Simulation summary

| Compound | Symmetry | Functional | Polycrystalline transverse sound velocity [km s⁻¹] | θD from elastic constants [K] |
|---|---|---|---|---|
| Mg₂Zn₂Se₃Te | C2 | r2SCAN | 2.210 | 248.7 |
| Zn₂Al₃InO₈ | R3̄m | SevenNet-0 (machine-learned potential) | 3.868 | 585.3 |
| La₂TaVO₈ | I4̄m2 | PBEsol | 2.458 | 329.7 |
| indium phosphate | Cmmm | PBEsol | 4.001 | 618.5 |
| Ru₃As₁₀P₂ | P1̄ | PBEsol | 3.394 | 426.6 |
| La₄CuAu₂Ge | Pmm2 | r2SCAN | 1.242 | 139.3 |
| HgPb₂Br₄ | C2/m | PBEsol | 0.879 | 87.99 |
| Rb₂YScSe₂S₂ | P2/m | SevenNet-0 (machine-learned potential) | 2.373 | 258.4 |